Simulation summary

Compound  Symmetry  Method  G_VRH [GPa]  Isotropic Young's modulus in the Voigt–Reuss–Hill (VRH) scheme [GPa]  Poisson's ratio (Hill)  Polycrystalline longitudinal sound velocity [km s⁻¹]  Polycrystalline shear wave velocity [km s⁻¹]  Debye temperature derived from elastic moduli [K]
TiSiP2  Pm  PET-OMAD-S (machine-learned potential)  71.93  181.3  0.260  7.507  4.275  579.6